Calculated properties

Crystal, Space group, System, Theory, Result
ZrTiAs2Te2, Imm2, "(100)-oriented surface, d_slab = 5.4 Å", DFT (LDA), electron work function 4.17 eV
W2Cr2CN3, P-6m2, "Mo_W center, 12.5% Mo-doped", AM05, D(E) averaged from about 0.4 eV below to about 0.4 eV above EF 0.569 states/eV per atom
TiVMo2O10, P4, "W_Mo center, substituted fraction x = 1/4", DFT-HSE06, theoretical HOMO-LUMO gap 2.760 eV; M_tot per cell 2 Bohr magnetons; largest on-site spin moment 1.011 Bohr magnetons
Pt6ZnSb, Fm-3m, "neutral Va_Pt center, supercell size: 32 atoms", r2SCAN+rVV10, D(E) averaged from about 0.4 eV below to about 0.4 eV above EF 0.501 states/eV per atom